Computed values

* gaseous Zr(OMe)4(SMe2), name: (dimethyl sulfide)tetramethoxozirconium: ωB97M-V//ωB97X-D3(BJ) (remark: more diffuse functions might bind the anion more; the ion is at best metastable) Zr 4d share of the extra electron's orbital in the relaxed anion 44 %, Zr 5s share of the extra electron's orbital in the relaxed anion 14 %, O 2p share of the extra electron's orbital in the relaxed anion 5 %, share of the extra electron's orbital in the relaxed anion that lies outside the free atoms' occupied shells 23 %, root-mean-square radius of the extra electron's orbital in the relaxed anion 2.8 Å